Task: estimate the DD-r2SCAN result for a Ga-on-Si substitution next to a Zr-on-Si substitution (GaSi–ZrSi) in α-quartz O2Si [P3_221] (overall spin moment 1 μB when the defect charge is 0, 0 μB when it is -1) (remark: the pair isn't bound at some charges; such values missed their lab check).
Answer: relaxation energy (charge 0, from the geometry of charge -1) 1.64 eV, Huang Rhys factor (charge 0, from the geometry of charge -1) 57, effective phonon energy (charge 0, along the 0/-1 configuration coordinate) 24 meV, relaxation energy (charge -1, from the geometry of charge 0) 1.78 eV, Huang Rhys factor (charge -1, from the geometry of charge 0) 55 and effective phonon energy (charge -1, along the 0/-1 configuration coordinate) 28 meV